chlorinated monoclinic HfO2(-111), with 9.2 Cl per nm², reaction Hf* + Cl* + CH4(g) → Hf(CH3)* + HCl(g) at a top Hf atom (originally bonded to 4 O and 3 Cl), 1.31 nm² cell | RPBE//r2SCAN+rVV10 (remark: not checked against measurements; includes the strain of a crowded layer; may include a rearrangement of the surface) | reaction energy of the ligand's uptake: -0.02 eV
bare α-Al2O3(0001), reaction Al(hfac)* + Hhfac(g) → Al(hfac)2* + H* (on O) at a top Al atom (originally bonded to 3 O), 1.37 nm² cell | r2SCAN+rVV10 (remark: not checked against measurements; crowded by its periodic images) | reaction energy of the ligand's uptake: -2.76 eV
α-AlF3(01-12) with one added AlF3 unit, reaction Al* + F* + C2H6(g) → Al(C2H5)* + HF(g) at the added Al atom (originally bonded to 5 F), 1.92 nm² cell | rev-vdW-DF2//r2SCAN+rVV10 (remark: not checked against measurements) | reaction energy of the ligand's uptake: 1.81 eV
(100) surface of β-ZrF$_{4}$, reaction ZrBr2* + F* + SiBr4(g) → ZrBr3* + SiFBr3(g) at a top Zr atom (originally bonded to 6 F), 1.54 nm² cell | HSE06-D3(BJ)//r2SCAN+rVV10 (remark: not checked against measurements; a state may be metastable) | reaction energy of the ligand's uptake: 0.08 eV